r²SCAN+rVV10 predicts that parallel-stacked bilayer MoSi2N4 (AbBcBbA BcCaCcB) (+2% in-plane biaxial strain, sites labeled bottom to top, uppercase for anions and lowercase for cations) (remark: not checked against measurements) has a perpendicular distance between facing atomic planes of neighbouring layers of 2.987 Å, a potential step (top vacuum minus bottom vacuum) of 161.3 mV, a rigid-layer shear (C) mode frequency of 19.6 cm-1, a rigid-layer breathing mode frequency of 34.1 cm-1, an average electrostatic potential at the top-layer atoms relative to the bottom-layer atoms of 157.8 mV and an interlayer electron transfer (bottom to top) of -3.31 ×10¹² cm⁻². optB86b-vdW predicts that a bilayer of WSiGeN4 (N-Ge-N-W-N-Si-N from the bottom) on WSi2N4 in AbBcBbA BcCaCcB stacking (bottom-up stacking notation, uppercase anions, strained into a commensurate 1×1 cell) (remark: not checked against measurements) has a perpendicular distance between facing atomic planes of neighbouring layers of 2.914 Å, a potential step (top vacuum minus bottom vacuum) of 674.5 mV, a rigid-layer shear (C) mode frequency of 15.5 cm-1 and a rigid-layer breathing mode frequency of 26.5 cm-1. optB86b-vdW predicts that a bilayer of GaSe-type GaInS2 (S-In-Ga-S from the bottom) on SnS2 in AbC AccA stacking (bottom-up stacking notation, uppercase anions, strained into a commensurate 1×1 cell) (remark: not checked against measurements) has a perpendicular distance between facing atomic planes of neighbouring layers of 2.985 Å, a potential step (top vacuum minus bottom vacuum) of 419.3 mV, a rigid-layer shear (C) mode frequency of 17.3 cm-1 and a rigid-layer breathing mode frequency of 30.7 cm-1. r²SCAN+rVV10 gives a bilayer of GaSe-type GaInSe2 (Se-Ga-In-Se from the bottom) in AbbA BaaB stacking (stacking listed bottom to top, anions in uppercase) a perpendicular distance between facing atomic planes of neighbouring layers of 3.242 Å and a rigid-layer breathing mode frequency of 24.1 cm-1.